Simulation summary

BaLa2U2O10 (R-3m); r2SCAN; shear modulus: 53 GPa; Young's modulus: 142 GPa